{"formula": "Ba–O pair defect (host: Al1Ga18In17N36, thickness: 8 nm)", "xc": "HSE06 configuration-coordinate curves, with band edges from PBE+U shifted to HSE06", "activation energy for electron capture [eV]": 0.180}
{"formula": "Li–O pair defect (host: Ga18In18N36, thickness: 10 nm)", "xc": "HSE06 configuration-coordinate curves, with band edges from PBE+U shifted to HSE06", "activation energy for electron capture [eV]": 0.0426}
{"formula": "calcium in Ga19In17N36 of thickness 10 nm", "xc": "HSE06 configuration-coordinate curves", "activation energy for electron capture [eV]": 0.256}
{"formula": "barium in Al9Ga11In16N36 of thickness 30 nm", "xc": "HSE06 configuration-coordinate curves", "activation energy for electron capture [eV]": 0.103}
{"formula": "strontium in Ga20In16N36 of thickness 10 nm", "xc": "HSE06 configuration-coordinate curves, with band edges from PBE+U shifted to HSE06", "activation energy for electron capture [eV]": 0.151}
{"formula": "barium in Al6Ga16In14N36 of thickness 6 nm", "xc": "HSE06 configuration-coordinate curves, with band edges from PBE+U shifted to HSE06", "activation energy for electron capture [eV]": 0.119}